First-principles data

[PBEsol] Zr3Ti3NbN7 [No. 8], C(N) defect (site 1 of 7), 1 in 21: electronic DOS in a window of about ±0.4 eV centered on the Fermi energy = 0.380 states/eV per atom
[HSE06] Mn5Ir [No. 189]: electronic DOS in a window of about ±0.4 eV centered on the Fermi energy = 0.804 states/eV per atom
[HSE06] Sr2Ir4SnSb3 [No. 21], Cd(Sb) defect (5-fold site), 1 in 9: electronic DOS in a window of about ±0.4 eV centered on the Fermi energy = 0.403 states/eV per atom
[PBEsol] CaLa2Bi9 [No. 123], H(i)^{0} defect, 24-atom cell: electronic DOS in a window of about ±0.4 eV centered on the Fermi energy = 0.514 states/eV per atom
[vdW-DF2] Ba2LaN2 [No. 12]: electronic DOS in a window of about ±0.4 eV centered on the Fermi energy = 0.351 states/eV per atom
[r2SCAN+SOC] ZrNb3C3 [No. 160]: electronic DOS in a window of about ±0.4 eV centered on the Fermi energy = 0.520 states/eV per atom
[HSE06+D3(BJ)] Hf2ZrNbS8 [No. 156]: electronic DOS in a window of about ±0.4 eV centered on the Fermi energy = 0.165 states/eV per atom
[HISS] TiNbCAs [No. 164], N(C) defect (next to 6 Nb), 1 in 8: electronic DOS in a window of about ±0.4 eV centered on the Fermi energy = 0.222 states/eV per atom
[r²SCAN] CaZnIn5 [No. 123], Na(Ca) defect, 1 in 4: electronic DOS in a window of about ±0.4 eV centered on the Fermi energy = 0.409 states/eV per atom
[r²SCAN] PtNiPb2O6 [No. 146], Fe(Pb) defect (site 2 of 2), 1 in 6 (remark: not the ground state): electronic DOS in a window of about ±0.4 eV centered on the Fermi energy = 0.214 states/eV per atom, spin polarisation near the Fermi level = -10.72 %, total magnetic moment per cell = 10.27 μB, largest on-site spin moment = 4.003 μB
[HSE06] Zr6FeSb2 [No. 189], Ti(Zr) defect (13-fold site), 8.33% Ti (remark: doubtful: the cells may differ in a second way, such as a distortion that only some of them made, so their differences needn't come from the stated change): electronic DOS in a window of about ±0.4 eV centered on the Fermi energy = 0.591 states/eV per atom
[HSE06] ZrNi2Si2 [No. 69]: electronic DOS in a window of about ±0.4 eV centered on the Fermi energy = 0.385 states/eV per atom
[vdW-DF-cx] Ta2W3S5Se5 [Cm], P substituting for Se (site 1 of 5), 1 in 15: electronic DOS in a window of about ±0.4 eV centered on the Fermi energy = 0.326 states/eV per atom
[HSE06] Co2NiCuAl4 [Amm2], neutral Al vacancy (site 2 of 2), 32-atom cell: electronic DOS in a window of about ±0.4 eV centered on the Fermi energy = 0.333 states/eV per atom
[PBEsol] La2IrNi4Sb3 [No. 115]: electronic DOS in a window of about ±0.4 eV centered on the Fermi energy = 0.896 states/eV per atom
[r²SCAN] Ti3Sn [No. 221], Bi(Ti) defect, 1 in 24: electronic DOS in a window of about ±0.4 eV centered on the Fermi energy = 1.248 states/eV per atom